Within HSE06, nitrogen vacancy near the Si3N4/GaN(1-100) interface (layer: amorphous Si3N4, distance from interface 2: 1.3 Å, bonded atoms: 3 Si) (remark: one site in one model; one charge is only metastable; not converged with the cell's size; this method missed its lab check) is found to have a vertical CTL from q = 0 to q = +1 with respect to the GaN VBM of 2.80 eV, an E_relax after vertical transition (0 → +1) of 1.27 eV and a mass-weighted distortion ΔQ (+1/0) of 2.6 amu^½ Å.
Within PBEsol on r2SCAN geometries, Bi on B's site in ZrB2 [P6/mmm] (remark: not checked against measurements; may not be converged with the cell's size) is found to have a heat of solution of bismuth (references: bulk Bi and bulk B) of 9.77 eV.
Within HISS, W_{Hf}-H_{i} in HZO [Pc] (total magnetic moment 0 μB for q = +3 and 1 μB for q = +2) (remark: the pair isn't bound at some charges) is found to have a total mass-weighted distortion ΔQ (+3/+2) of 2.06 amu^½ Å and a ΔR_max between charge states +3 and +2 of 0.15 angstrom.
Within r2SCAN, an In atom (bonded to 5 O; 3.16 Å from the defect) at interstitial H (charge +1; as a hydroxyl; nearest metals Zn at 2.4 Å, Zn at 2.5 Å, In at 2.7 Å, In at 2.7 Å and Zn at 3.0 Å) in a-In-Zn-O (cation ratio In:Zn = 1:2) (remark: not checked against measurements; a learned potential made the glass; without the cell's charged background, about 0.2 eV higher per unit of positive charge; with the core hole its sign may differ) is found to have an initial-state In 1s binding energy relative to the average for indium in the defect-free film of 0.00 eV and an initial-state ΔBE(In 1s) vs. the same atom without the defect of -0.01 eV.
An O atom (bonded to 3 In and 1 Zn; to 4 In and 1 Zn without the defect; 3.03 Å from the defect) at an O vacancy with one H 3.5 Å away (charge -1; as H on metal; the missing O was bonded to 1 In and 3 Zn; the metals nearest to the vacant site are In at 1.6 Å, In at 1.8 Å, Zn at 2.0 Å, Zn at 3.6 Å and In at 3.9 Å) in melt-quenched amorphous InGaZnO4 (quench rate 270 K/ps) was studied in r2SCAN (remark: not checked against measurements; a learned potential made the glass; metals trap two of the electrons, and in HSE06 such forms are almost never as stable as charge +1; includes a lasting rearrangement of the glass; without the cell's charged background, about 0.2 eV higher per unit of positive charge; with the core hole its sign may differ), where its initial-state O 1s binding energy relative to the average for oxygen in the defect-free film equals 0.27 eV and its initial-state ΔBE(O 1s) vs. the same atom without the defect equals 0.07 eV.
Within rev-vdW-DF2//r2SCAN+rVV10, the reaction HCl(g) → Cl(surface) + 1/2 H2(g) on Si(111)(2×2) + 3.9 Cl/nm², adsorbed on the bare adatom–rest-atom surface (A = 1.53 nm² per surface cell) (remark: r2SCAN+rVV10 missed its lab check on metals) is found to have a mean ΔE_rxn from zero up to this coverage of -1.70 eV.
An O atom (bonded to 1 In and 3 Zn; 2.98 Å from the defect) at an O vacancy (charge 0; the missing O was bonded to 1 In and 3 Zn; nearest metals Zn at 1.5 Å, Zn at 1.6 Å, Zn at 1.6 Å, In at 2.4 Å and Zn at 3.6 Å) in amorphous indium gallium zinc oxide with an atomic ratio of In:Ga:Zn = 1:1:4 was studied in r2SCAN (remark: such values missed their lab check; a learned potential made the glass), where its ¹⁷O quadrupole coupling constant (C_Q) equals -3.23 MHz and its electric field gradient asymmetry parameter equals 0.37.
The Os_{Zn} defect in wurtzite zinc(II) oxide (spin magnetic moments of 2 and 3 μB in charge states +2 and +1, respectively, metastable in charge state +2) was studied in HSE06 (remark: a lower electronic state was found; the spin is unsure; such energies were too low in their lab check), where its Franck-Condon photoionization energy for electron release from charge +1 equals 1.65 eV and its vertical PL energy, valence band hole captured by the defect at q = +1 equals 0.89 eV.
Within r2SCAN-D4//ωB97X-D3(BJ), gaseous NiHBrCl2 (remark: spin-contaminated; a species has a lower, rearranged form) is found to have an ET − ES of -0.3 kJ/mol.
wurtzite AlN with Be on 4.17% of the cation sites and Sn on 4.17% of the cation sites (stress-free, one quasi-random Al44Be2Sn2N48 cell, uniform polarization reversal through the layered hexagonal structure) was studied in PBEsol (remark: the same calculation in r2SCAN+rVV10 missed its lab check; real films switch at far lower fields), where its intrinsic coercive field from max. dE/dP along the path, forward switching equals 27.0 MV/cm and its intrinsic coercive field from max. dE/dP along the path, backward switching equals 27.4 MV/cm.
Within r2SCAN, a Ga atom (bonded to 5 O; 3.87 Å from the defect) at an O vacancy holding one H (charge +1; as H on metal; the missing O was bonded to 2 In and 1 Zn; nearest metals In at 2.1 Å, Zn at 2.5 Å, Zn at 2.6 Å, In at 2.7 Å and Zn at 3.2 Å) in amorphous In-Ga-Zn oxide (In:Ga:Zn = 2:1:2) (remark: not checked against measurements; a learned potential made the glass; without the cell's charged background, about 0.2 eV higher per unit of positive charge; with the core hole its sign may differ) is found to have an initial-state Ga 1s binding energy relative to the average for gallium in the defect-free film of -0.31 eV and an initial-state ΔBE(Ga 1s) vs. the same atom without the defect of -0.16 eV.
A B atom (bonded to 3 H, and to O of the surface) of intact adsorbed BH3 on hydroxylated m-HfO2(-111) with terminal and bridging OH coverages of 2.3 and 2.3 nm⁻² (0.76 nm⁻² coverage) was studied in r2SCAN ΔSCF on r2SCAN+rVV10 geometries (remark: not checked against measurements), where its XPS chemical shift of B 1s vs. B bonded to 3 H in BH3(g) equals -3.21 eV, its B 1s CLS in the initial-state approximation, relative to B bonded to 3 H in an isolated BH3 molecule equals -0.23 eV and its final-state contribution to the B 1s core-level shift relative to B bonded to 3 H in gas-phase BH3 equals -2.98 eV.
Within binary-encounter-Bethe (BEB) theory on G0W0 levels//ωB97X-D3(BJ), gaseous GeMe3(OCH2CF3) (name: trimethyl(2,2,2-trifluoroethoxy)germane) (remark: not checked against measurements) is found to have a rate coefficient for ionization by electron impact (Maxwell–Boltzmann distribution, k_BT_e = 2 eV) of 2.7e-16 m³/s, a rate coefficient for ionization by electron impact (Maxwell–Boltzmann distribution, k_BT_e = 3 eV) of 2.7e-15 m³/s, a rate coefficient for ionization by electron impact (Maxwell–Boltzmann distribution, k_BT_e = 5 eV) of 2.1e-14 m³/s and a rate coefficient for ionization by electron impact (Maxwell–Boltzmann distribution, k_BT_e = 10 eV) of 1.2e-13 m³/s.
Within DD-PBE0 on HSE06 geometries, Ca on Al's site next to Y on Al's site in wurtzite AlN [P63mc] (charge +1, spin 1, about Cs symmetry) is found to have a sum of Al atomic spin populations of -0.01 electrons, a sum of Ca atomic spin populations of 0.10 electrons, a sum of N atomic spin populations of 1.91 electrons and a sum of Y atomic spin populations of 0.00 electrons.
Within HSE06//r2SCAN+rVV10, fluorinated MgO(111) holding 13.1 bridging F and 4.4 adsorbed HF, both per nm² (A = 0.92 nm² per surface cell) (remark: a rebuilt layer, which a real surface needn't reach) is found to have a ΔE_vac vs. the unmodified surface (referenced to the potential deep in the slab) of -0.95 eV.
The band of the wag of NH2 bonded to Mo and N (one mode per cell) at the reacting site after the step N2H4 → NHNH2* + H* (N2H4 dissociates at a bond to H) on θ_O = 0.5 ML on Mo(110), threefold hollow sites, (2×1) (A_cell = 1.1 nm²) was studied in rev-vdW-DF2 (remark: not checked against measurements; the product may have lower forms), where its out-of-plane IR intensity per cell equals 18 km/mol.
Within DD-RSH-CAM, the As_{S} defect in Zn4SeS3 [P-43m] (alloy with ordered site occupancies) (remark: this method missed its lab check on levels) is found to have a ZPL of the conduction-band-to-defect transition (initial charge state 0) of 2.27 eV, a relaxation energy for electron capture in charge state 0 of 0.56 eV, an average phonon energy ⟨ħω⟩ for electron trapping at a defect of charge 0 of 25 meV, a lower-bound estimate of the Huang–Rhys parameter S for electron trapping in charge state 0 of 22.3, a classical nonradiative multiphonon (NMP) barrier for electron capture in charge state 0 of 1.31 eV and an emission maximum assuming radiative electron capture by a center of charge 0 of 1.71 eV.
Within r2SCAN, a Ce atom occupying a Ge lattice site in alpha-quartz GeO2 [#152] is found to have a nearest-neighbor Ce-O distance (charge state -1) of 2.19 angstrom and a cerium displacement from the lattice site in the -1 charge state of 0.38 angstrom.
Mn on Al's site in CuAu-ordered GaAlAs2 [P-4m2] (an ordered alloy, in the growth that favours it most, with chemical potentials relative to the elements of -0.51 eV for Mn and -0.73 eV for Al) was studied in r2SCAN with HSE06 band edges (remark: not checked against measurements), where its energy of formation for net charge +1 with the electron chemical potential at the VBM equals 1.06 eV, its energy of formation for net charge 0 with the electron chemical potential at the VBM equals 1.22 eV, its energy of formation for net charge -1 with the electron chemical potential at the VBM equals 1.55 eV and its defect formation energy with EF halfway between the VBM and CBM equals 0.62 eV.
Within HSE06, Sn on Ga's site next to a vacancy of N in wurtzite GaN [P63mc] (charge +1, spin 1/2, about C1 symmetry, nucleus: N with 3 Ga at 1.95 Å and 1 Sn at 2.10 Å, 5.05 Å from the atom with the most spin) is found to have an integrated p spin density inside the atomic PAW sphere of 0.030 electrons.
Within r2SCAN, the N_{i} defect in cubic lanthana is found to have a Bader charge of the N atom in charge state +3 of 0.43 e, a Bader charge of the N atom in charge state +2 of 0.08 e, a Bader charge of the N atom in charge state 0 of -0.64 e, a Bader charge of the N atom in charge state -1 of -1.04 e and a Bader charge of the N atom in charge state -3 of -1.66 e.
Within r2SCAN+rVV10, the band of the skeletal bend at C bonded to three C and Pt (mixed with the skeletal bend at CH bonded to two C and Pt; the higher in wavenumber of 2 such; one mode per cell) at the reacting site after the step Pt(MeCp)Me3 → Pt(MeCp)Me2* + Me* on ruthenium(0001) carrying a quarter monolayer of oxygen in hcp hollows, (2×2) (A_cell = 1.0 nm²) (remark: the product may have lower forms) is found to have a relative contribution of the named vibration to the band of 61 %.
Within optB86b-vdW, a SnSSe (S-Sn-Se from the bottom) on SnSe2 bilayer as its top layer slides from the AbC AbC into the AbC BcA stacking (stacking notation starts at the bottom, capitals mark anions, common in-plane lattice imposed on the layers) (remark: not checked against measurements; sensitive to the choice of valence shells) is found to have an interlayer binding energy per unit area in AbC AbC stacking of 21.04 meV Å⁻², a sliding barrier relative to AbC AbC stacking of 37.64 meV per unit cell, an Eb per area for sliding from AbC AbC stacking order of 3.027 meV Å⁻², an interlayer slip barrier from AbC BcA stacking of 6.49 meV per unit cell and an interlayer shear strength τs out of AbC AbC stacking of 559 MPa.
The Os_{Sn} defect in rutile stannic oxide (charge +3, spin 1/2, about D2h symmetry, nucleus: Sn with 6 O at 2.03 to 2.18 Å, 3.24 Å from the atom with the most spin, mean of 2 alike) was studied in HSE06 (remark: the isotropic part lacks core polarization), where its a_iso(¹¹⁹Sn) equals -479 MHz and its anisotropic part (A∥ − a)/2 of the ¹¹⁹Sn hyperfine interaction equals -26.0 MHz.
the gas-phase dissociation Pt(vtms)(CO)2 → Pt(CO)2 + SiMe3(vinyl) (vtms: vinyltrimethylsilane) was studied in r2SCAN-D4//ωB97X-D3(BJ) (remark: not checked against measurements), where its BDE(0 K) equals 1.43 eV.
Within PBEsol, diffusion of Ag-site Cr via Ag vacancies in elemental silver [Fm-3m] (path: the lowest for long-range travel) is found to have an activation barrier for hopping of 0.81 eV.
Within RPBE on rescaled rev-vdW-DF2 geometries, the TiN(100) surface with one Ti atom 0.2 Å below it replaced by Sn (tin relaxes away from the ideal site) (remark: the same calculation in rev-vdW-DF2 missed its lab check on pure metals) is found to have an impurity formation energy E_form for Sn in place of Ti, relative to the elemental solids α-Sn and Ti of 3.25 eV and an E_seg (vs. equivalent site 4.2 Å deep, negative when this site is preferred) of -3.56 eV.
An In atom (neighbours O at 2.07, 2.10, 2.34 and 2.52 Å; H at 1.80 Å; nearest metal In at 3.25 Å; 1.8 Å from the defect) at an O vacancy holding two H (charge 0; as two H on metals; the missing O was bonded to 2 In and 1 Zn; nearest metals Zn at 2.0 Å, In at 2.2 Å, In at 2.5 Å, Zn at 2.7 Å and In at 3.5 Å) in a-In-Zn-O (cation ratio In:Zn = 5:1) was studied in r2SCAN (remark: not checked against measurements; a learned potential made the glass; includes a lasting rearrangement of the glass; with the core hole its sign may differ), where its initial-state In 1s binding energy relative to the average for indium in the defect-free film equals 0.45 eV and its initial-state ΔBE(In 1s) vs. the same atom without the defect equals 0.09 eV.
Within HSE06, C on W's site in 2H-WSe2 [P63/mmc] is found to have a (2-/-) level relative to the valence band maximum of 1.21 eV and a (2-/-) level's depth below the conduction band minimum of 0.31 eV.
Within r2SCAN on HSE06 geometries, F on C's site next to Si on C's site in 4H-SiC [P63mc] (4H polytype, charge 0, spin 1/2, on the quasi-cubic site of C and the quasi-cubic site of C, about C1 symmetry) is found to have a sum of C atomic spin populations of 0.26 electrons, a sum of F atomic spin populations of 0.06 electrons and a sum of Si atomic spin populations of 0.68 electrons.
Within r2SCAN ΔSCF on HSE06 geometries, an As atom (bonded to 1 H at 1.50 Å, 1 Al at 2.45 Å, 1 Ga at 2.52 Å and 1 In at 2.65 Å; bonded to the added H; 1.4 Å into the In0.5Ga0.5As from the interface) at a regular As-As bond with added 2 H (charge 0; 1.2 Å into the In0.5Ga0.5As from the interface) in a stack of Al2O3 film on the As-terminated In0.5Ga0.5As(001) substrate (remark: atoms' shifts narrowly missed their lab check; one small model of the interface; the alloy is an ordered stand-in; atoms move off their sites) is found to have a XPS binding-energy shift of As 3d from the same atom's defect-free value of 0.31 eV.
AlH(CH3)2I* → AlH(CH3)2* + I* on Al/Cu-terminated η2-CuAl(001) (axes b < c < a) was studied in r2SCAN+rVV10//rev-vdW-DF2 (remark: this method puts whole depositions too far uphill), where its ΔEr (each adsorbed species calculated separately) equals -0.34 eV.